Calculated properties

According to ωB97X-D3(BJ), the reactant complex of the gas-phase insertion Si(CH3)3(N(CH3)2) + SiHCl → CH3N(CH3)Si(CH3)2SiHClCH3 (singlet) has a Si-C distance (bond that the reaction breaks) of 1.86 Å, a Si-C Mayer bond order (bond that the reaction breaks) of 1.19, a Si-Si distance (bond that the reaction forms) of 3.07 Å, a Si-Si Mayer bond order (bond that the reaction forms) of 0.04, a Si-C distance (bond that the reaction forms) of 3.34 Å and a Si-C Mayer bond order (bond that the reaction forms) of 0.00.
At the r2SCAN on HSE06 geometries level, Al-site Ru in alpha-Al2O3 (space group R-3c, rhombohedral) (charge +2, spin 3/2, about C3 symmetry, nucleus: O with 1 Ru at 1.89 Å and 3 Al at 1.91 to 2.06 Å, 1.89 Å from the atom with the most spin, mean of 3 alike) shows a quadrupole coupling eQVzz/h of ¹⁷O of -3.39 MHz and a net spin on the atom (in its Voronoi cell) of 0.193 electrons.